{"compound": "BaSn(PO4)2", "space_group": "C2/m", "method": "r²SCAN+rVV10", "lowest optical vibration at Γ [cm⁻¹]": 61, "highest vibration at Γ, with the longitudinal shift [cm⁻¹]": 1201}
{"compound": "Rh₂MnGa", "space_group": "Fm3̄m", "method": "r²SCAN", "energy of formation [eV per atom]": -0.7}
{"compound": "LuSi₂", "space_group": "Cmcm", "method": "r²SCAN", "share of sunlight that a flat surface absorbs [%]": 41, "plasmonic quality −ε1/ε2 at 633 nm": 0.08, "reflectance at 633 nm [%]": 53, "contrast of the reflectance between polarisations at 633 nm [points]": 7, "ratio of the second-greatest to the greatest of the three principal plasma energies": 0.94}
{"compound": "K₄HgAs₂", "space_group": "R3̄m", "method": "r²SCAN", "calculated Kane energy of the transition across the least direct gap [eV]": 0.00}
{"compound": "Nb₆AlSn", "space_group": "Pm3̄", "method": "r²SCAN, from the optical spectrum", "plasma energy of the free electrons [eV]": 3.78}
{"compound": "Rh2CdTe", "space_group": "Fm-3m", "method": "r²SCAN", "net moment [μB per atom]": 0.0}
{"compound": "La₂AgSBr₅", "space_group": "Pm", "method": "r²SCAN", "calculated least direct gap [eV]": 3.09}
{"compound": "rock-salt SnAs", "space_group": "Fm-3m", "method": "GGA-PBEsol", "coherence length without defects [nm]": 1931, "product of λ and the phonons' mean square energy [meV²]": 104, "London penetration depth without defects [nm]": 27, "logarithmic mean energy of the phonons that couple [meV]": 13.8}
{"compound": "NiAs-type TiSe", "space_group": "P6₃/mmc", "method": "r²SCAN", "density [g/cm³]": 5.83, "energy above competing phases [meV/atom]": 34, "cohesive energy [eV/atom]": 4.85, "states at Fermi level [per eV per atom]": 0.56}
{"compound": "SnSeS", "space_group": "P2/m", "method": "r²SCAN+rVV10", "energy of formation [eV per atom]": -0.5}
{"compound": "YbGa₂", "space_group": "Fd3̄m", "method": "r²SCAN", "energy of formation [eV per atom]": -0.6}
{"compound": "CaCoO₃", "space_group": "Imma", "method": "r²SCAN", "energy of formation [eV per atom]": -1.9}
{"compound": "CuBSeS", "space_group": "I2₁2₁2₁", "system": "temperature: 300, bands: hse06, carriers: holes, doping: 19", "method": "strained cells' levels (r²SCAN, without spin-orbit coupling)", "holes' deformation potential [eV]": 1.3}
{"compound": "SrBe3O4", "space_group": "P-62c", "method": "r²SCAN", "hole mass in the heaviest direction [mₑ]": 3.23, "holes' distance to the next band at their edge [eV]": 0.00, "electrons' least distance to the next band, among the states near their edge [eV]": 0.57, "holes' least distance to the next band, among the states near their edge [eV]": 0.00}
{"compound": "Nb₄SnSiC₂", "space_group": "P6̄m2", "method": "r²SCAN", "density [g/cm³]": 7.55, "states at Fermi level [per eV per atom]": 0.51}
{"compound": "ThOS", "space_group": "P4/nmm", "method": "HSE06", "net moment [μB per atom]": 0.0}